Formula	Case	Functional	Remark	Result
bare Mo(110)	surface Mo atom (bonded to 10 Mo, and to O and S of the adsorbate; 0.1 Å above the adsorbate-free surface's top heavy atom; one of 2 alike) beside reacted SO2 (split into 2 × O (on Mo) and S (on Mo)), coverage 0.89 per nm²	RPBE ΔSCF on r2SCAN+rVV10 geometries	other products may be lower	Mo 3d5/2 binding energy (referenced to the Fermi level, calibrated to one measured line) 227.99 eV; Mo 3d5/2 CLS relative to the substrate component 0.09 eV
AlN(0001), with OH on three in four of the top Al atoms and H2O on the rest	Mo atom (bonded to 2 O and 2 Cl, and to O of the surface) of intact adsorbed MoO2Cl2, coverage 1.00 per nm²	r2SCAN ΔSCF on r2SCAN+rVV10 geometries	its lab check passed, but had no case like this; the slab has an unscreened polarization field; the surface is metastable, as it has a lower form; the slab's own field lowers the top's lines by roughly 0.55 eV against the substrate's; its calibration, in a metal, may not carry over; less sure, as electrons probably drifted into a level that the hole pulls down; functionals disagree widely; less sure for a transition metal in a compound	binding energy Eb of the molybdenum 3d5/2 level with respect to the vacuum level of the surface without adsorbates (calibrated to one measured line) 237.76 eV
Mo(110)/a-Al2O3/Mo(110) stack with 6.2 extra O atoms per nm²	Mo atom (bonded to 1 Si at 2.50 Å and 12 Mo at 2.68 to 3.14 Å; bonded to the added Si; 2.3 Å into the electrode from the electrode's outer plane) at Si on Mo's site (0.3 Å into the electrode from the electrode's outer plane) in a stack	PBEsol ΔSCF on r2SCAN geometries	atoms' shifts narrowly missed their lab check; one small model of the interface; the stack has a lower, rebuilt form	Mo 3d5/2 BE (vs. EF, calibrated to one measured line) 227.97 eV; Mo 3d XPS peak shift on the binding-energy scale, measured from the mean position inside the defect-free electrode -0.16 eV; initial-state part of ΔEB(Mo 3d) w.r.t. the mean EB of interior electrode sites with the defect absent -0.18 eV; total minus initial-state Mo 3d core-level shift, both measured from the mean line inside the electrode in the defect-free model 0.02 eV
adsorbate-free Ni(111)	Mo atom (in Cl4Mo; bonded to 4 Cl, and to 3 Ni of the surface) of the adsorbed product of the step MoCl5 → MoCl4* + Cl*, at a coverage of 1.20/nm²	PBEsol ΔSCF on r2SCAN+rVV10 geometries	its lab check passed, but had no case like this; its calibration, in a metal, may not carry over; the product may have lower forms; about the mean of a spin-split line; less sure for a transition metal in a compound	Mo 3d5/2 binding energy (referenced to the Fermi level, calibrated to one measured line) 228.04 eV
clean Si(100)-p(2×2) with buckled dimers	Mo atom (bonded to 5 Cl) of intact adsorbed MoCl5, at a coverage of 0.85/nm²	r2SCAN ΔSCF on r2SCAN+rVV10 geometries	its lab check passed, but had no case like this; may be in another magnetic state; its calibration, in a metal, may not carry over; at best metastable, as a reacted form is lower; less sure, as electrons probably drifted into a level that the hole pulls down; about the mean of a spin-split line; less sure for a transition metal in a compound	binding energy Eb of the molybdenum 3d5/2 level with respect to the vacuum level of the surface without adsorbates (calibrated to one measured line) 233.97 eV
bare C54-TiSi2(001)	Mo atom (bonded to O and 4 Cl, and to 2 Si and Ti of the surface) of intact adsorbed MoOCl4, coverage 0.64 per nm²	r2SCAN ΔSCF on r2SCAN+rVV10 geometries	its lab check passed, but had no case like this; the thin slab distorts; the surface is metastable, as it has a lower form; partly dissociated, with a bond stretched by over 18%; its calibration, in a metal, may not carry over; at best metastable, as a reacted form is lower; about the mean of a spin-split line; less sure for a transition metal in a compound	Mo 3d5/2 binding energy (referenced to the Fermi level, calibrated to one measured line) 228.52 eV
bare Al(111)	Mo atom (bonded to 5 Cl, and to Al of the surface) of intact adsorbed MoCl5, coverage 0.91 per nm²	RPBE ΔSCF on r2SCAN+rVV10 geometries	its lab check passed, but had no case like this; may be in another magnetic state; its calibration, in a metal, may not carry over; less sure for a transition metal in a compound	Mo 3d5/2 binding energy (referenced to the Fermi level, calibrated to one measured line) 227.65 eV